DFT results

According to HSE06, Li-Ta co-doped wurtzite AlN with 4.17% Li and 4.17% Ta on the cation sites (zero stress, single Al₄₄Li₂Ta₂N₄₈ SQS, monodomain state) (remark: the same calculation in r2SCAN+rVV10 missed its lab check) has a piezoelectric constant d33 of 7.4 pm/V, a piezoelectric constant d31 of -2.8 pm/V, a piezoelectric constant d15 of -2.6 pm/V and a piezoelectric constant d33,f of a clamped film (along c) of 5.50 pm/V.
According to ωB97M-V//ωB97X-D3(BJ), the gas-phase dissociative electron attachment e⁻ + InMe(nBu) → InMe + nBu⁻ (remark: not checked against measurements) has a thermochemical threshold energy at 0 K of 0.97 eV.
At the r²SCAN level, F on O's site next to P on Si's site in alpha-quartz SiO2 (P3221) (charge 0, C1 symmetry, atom: the defect's F, with 1 Si as neighbours) shows a single-atom (Einstein) wavenumber (stiffest axis, with all other atoms held) of 729 cm-1, a single-atom (Einstein) wavenumber (middle axis, with all other atoms held) of 238 cm-1 and a single-atom (Einstein) wavenumber (softest axis, with all other atoms held) of 224 cm-1.
At the PBEsol on r²SCAN geometries level, W on Al's site at the antiphase boundary on (112) in NiAl (Pm-3m) (with a shift of 1/2[11-1]) (remark: not checked against measurements) shows a segregation energy (on the site nearest the fault plane, negative if bound) of -0.527 eV.
At the r²SCAN level, the bound H–vacancy pair, with the vacancy on the Al site, in niobium trialuminide (I4/mmm) (minimum-energy Al position, H coordination: 2 Nb + 2 Al) (remark: it has a very soft mode at the vacancy, so its vibrations are rough) shows a vibrational energy ħω of H in the fixed host (lowest of three modes) of 26 meV, a vibrational energy ħω of H in the fixed host (middle of three modes) of 103 meV and a vibrational energy ħω of H in the fixed host (highest of three modes) of 119 meV.
According to HISS, an N vacancy near the interface of Si3N4 on the polar faces of GaN (6.0 Å into the GaN from interface 2, the N face, (000-1), of GaN against Si3N4, at a site bonded to 4 Ga) (remark: one site in one model; shallow levels aren't counted) has a stable charge with the Fermi level at the VBM of GaN of 3 e and a stable charge with the Fermi level at the CBM of GaN of -1 e.
According to PBEsol (partly with r²SCAN force constants) + T-matrix and Boltzmann transport, Sn on Si's site in diamond cubic Si (Fd-3m) (neutral) (remark: the same calculation in r2SCAN missed its lab check) has a threshold defect concentration (lowering the lattice thermal conductivity at 300 K by 10%) of 3.5e+18 cm⁻³ and a threshold defect concentration (lowering the lattice thermal conductivity at 300 K by 50%) of 9.2e+19 cm⁻³.
At the HSE06 level, In incorporated on the Al sublattice in α-alumina (R-3c) (charge +1, spin 1/2, about C1 symmetry, nucleus: O with 3 Al at 1.88 to 1.97 Å and 1 In at 2.16 Å, 2.71 Å from the atom with the most spin) shows an isotropic ¹⁷O hyperfine coupling a of -1.34 MHz, an axial ¹⁷O hyperfine coupling b (A∥ = a + 2b) of -4.08 MHz, a quadrupole coupling eQVzz/h of ¹⁷O of 2.77 MHz, a field-gradient asymmetry η of 0.31, a net spin on the atom (in its Voronoi cell) of 0.021 electrons and a net p spin on the atom (in its PAW sphere) of 0.020 electrons.